Calculated properties

InAl3N4 [R3m]
functional: DFT-PBEsol
lowest q = 0 optical phonon frequency ν$_{opt}$ (minus sign if imaginary): 89.57 cm^-1

GaAl4P5 [R3m]
functional: GAM
heat of formation: -0.08 eV/atom

AlGa$_2$LuO$_6$ [R$\bar{3}$]
functional: DFT-HSE06
theoretical bandgap: 5.17 eV

Ni$_2$Sc$_2$GeSi [P$\bar{6}$m2], at the lattice parameters of Nd$_2$Ni$_2$GeSi
functional: r2SCAN+SOC
D(E) averaged from about 0.2 eV below to about 0.2 eV above E$_F$: 0.976 states/eV per atom

Sb$_2$GaN$_2$As [P3m1]
functional: DFT-HSE06
volume: 18.7 Å3/atom

In$_2$Mg$_6$C [P4/mmm]
functional: DFT-PBEsol
lowest q = 0 optical phonon frequency ν$_{opt}$ (minus sign if imaginary): 76.04 cm^-1
phonon resistivity ρ$_{ph}$ perpendicular to c at T = 300 K: 10.59 μΩ cm
300 K lattice-scattering resistivity along c: 24.11 μΩ cm
electron-phonon coupling constant λ: 0.312
mean free path of electrons at 300 K: 12.86 nm

Nb$_2$S [P4/nmm]
functional: HSE06+D3(BJ)
volume: 15.8 Å3/atom

LuCuO2 [P63/mmc]
functional: SevenNet-l3i5 (machine-learned potential)
G$_H$: 32.93 GPa
isotropic Young's modulus in the Voigt–Reuss–Hill (VRH) scheme: 90.27 GPa
single-crystal elastic constant C11: 163.9 GPa
single-crystal elastic constant C12: 60.62 GPa
single-crystal elastic constant C13: 86.01 GPa
single-crystal elastic constant C33: 315.8 GPa

InAgCu$_4$ [Cmmm]
functional: DFT-PBEsol
remark: without LO-TO splitting
top zone-centre optical mode: 223 cm^-1

MgCa$_3$PNI$_2$ [Pm]
functional: r2SCAN+rVV10
remark: doubtful
m$_h$* (harmonic average over directions): 0.732 m0

VAg$_2$CuTe$_4$ [P$\bar{4}$2m]
functional: DFT-r2SCAN
crystallographic density D$_x$: 5.780 g/cc
mean nearest-neighbour distance: 2.593 Å
a-axis lattice constant: 6.355 Å
c: 5.980 Å
average distance d$_{avg}$ from Cu to the 4 nearest atoms: 2.537 Å
average distance d$_{avg}$ from Ag to the 4 nearest atoms: 2.733 Å

ScYLi$_2$I$_8$ [C2/m]
functional: LAK
remark: doubtful
conduction-band effective mass: 1.10 m0

ZnCu3O4 [Pmm2]
functional: rVV10
remark: doubtful
bulk modulus B$_0$: 83 GPa

W2RuCu [Cmmm]
functional: SOGGA11
D(E) averaged from about 0.2 eV below to about 0.2 eV above E$_F$: 0.624 states/eV per atom

Pd$_3$NiRu$_4$P$_4$ [P$\bar{4}$3m]
functional: BEEF-vdW
G$_H$: 76.04 GPa
isotropic Young's modulus in the Voigt–Reuss–Hill (VRH) scheme: 202.4 GPa
maximum zone-centre vibrational frequency of the computational cell: 396.5 cm^-1
energy relative to the composition-weighted average of RuPdP and RuNiP in their F$\bar{4}$3m forms: 11.34 meV/atom
ν$_{VRH}$: 0.331
speed of sound (longitudinal, polycrystalline): 5.871 km s⁻¹

SrSnO3 [Cmcm]
functional: DFT-PBEsol
Debye temperature (elastic): 476.7 K

SrCu2O3 [Pmmn], -1.5% uniaxial strain along [001], other dimensions held
functional: BEEF-vdW
D(E) averaged from about 0.4 eV below to about 0.4 eV above E$_F$: 0.327 states/eV per atom
strain energy: 1.186 meV/atom
stress along the uniaxial loading direction (positive for tension): -1.488 GPa

zinc blende beryllium selenide
functional: AFQMC
volume: 16.9 Å3/atom

Ga$_6$InAs$_5$Sb$_2$ [Imm2]
functional: DFT-r2SCAN
largest As–ligand distance in the first coordination shell: 2.619 Å

HfCdAs$_2$ [R$\bar{3}$m]
functional: DFT-r2SCAN
remark: without LO-TO splitting
top zone-centre optical mode: 196 cm^-1

TiSi2C3 [P3m1]
functional: DFT-PBEsol
m$_h$* (harmonic average over directions): 0.745 m0
G$_H$: 80.40 GPa
isotropic Young's modulus in the Voigt–Reuss–Hill (VRH) scheme: 212.7 GPa
single-crystal elastic constant C11: 391.2 GPa
single-crystal elastic constant C12: 114.2 GPa

TlAgS [P-6m2]
functional: DFT-r2SCAN
remark: doubtful: the gap is so narrow that the bands may be crossed or inverted
theoretical bandgap: 0.05 eV

Pt$_2$Ti$_2$GeSi [P$\bar{4}$m2], ε$_{biax}$ = +2.4% in the (001) plane
functional: SevenNet-l3i5 (machine-learned potential)
strain energy: 8.533 meV/atom
average in-plane stress (σ$_{xx}$ + σ$_{yy}$)/2 (tensile > 0): 3.244 GPa

Zn$_4$NiY [R3m], at the lattice parameters of YPdZn$_4$
functional: DFT-r2SCAN
mean nearest-neighbour distance: 2.722 Å
mean Ni-site bond distance (CN = 6): 2.623 Å